Simulation summary

Crystal	Space group	Case	Method	Remark	Result
ordered Ga$_{0.125}$Al$_{0.875}$N	#8	boron-for-nitrogen substitution (B$_{N}$), ordered alloy, 4b site with 3 Al and 1 Ga nearest neighbors at an average distance of 1.90 Å	DD-RSH-CAM	this charge state isn't settled	distance from the B atom to its nearest neighbour, Ga (charge 0) 1.99 Å; displacement of the B atom from the lattice site (charge 0) 0.08 Å; distance from the B atom to its nearest neighbour, Ga (charge -1) 1.96 Å; displacement of the B atom from the lattice site (charge -1) 0.05 Å; distance from the B atom to its nearest neighbour, Ga (charge -2) 1.93 Å; displacement of the B atom from the lattice site (charge -2) 0.08 Å
CuAu-ordered Ga$_{0.5}$Al$_{0.5}$As	#115	boron interstitial (B$_{i}$), ordered phase of the alloy	HSE	-	distance from the B atom to its nearest neighbour, Ga (charge +1) 1.96 Å; distance from the B atom to its nearest neighbour, As (charge -1) 1.95 Å
zinc-blende GaSb	-	boron-for-antimony substitution (B$_{Sb}$)	HSE	-	distance from the B atom to its nearest neighbour, Ga (charge -2) 2.13 Å; displacement of the B atom from the lattice site (charge -2) 0.04 Å